According to GGA-PBEsol, the band of the bend of SiH bonded to three Si (2 modes per cell) at the reacting site after the step SiH3* → SiH* + H2(g) (at two bonded surface atoms (Si-SiH3 and Si-H)) on H/Si(110) (H-capped everywhere but the reacting site) (1.3 nm² surface cell) (remark: not checked against measurements; the product may have lower forms; rough, from few k-points) has an in-plane infrared intensity Ix + Iy per cell of 310 km/mol.

At the GGA-PBEsol level, the band of the Hf-Cl stretch of Cl bonded to Hf (mixed with the skeletal bend at Hf bonded to three Cl and three O; skeletal bend at Hf bonded to Cl and six O; one mode per cell) at the reacting site before the step O-HfCl3* + H2O → O-HfCl2(OH)* + HCl (earlier: HfCl4 binds at O-H and loses Cl as HCl) on hydroxylated monoclinic HfO2(-111) with terminal and bridging OH densities of 2.3 and 2.3 nm⁻² respectively (1.3 nm² surface cell) (remark: not checked against measurements; less sure, as it couples to atoms that were held; rough, from few k-points) shows an in-plane infrared intensity Ix + Iy per cell of 37 km/mol.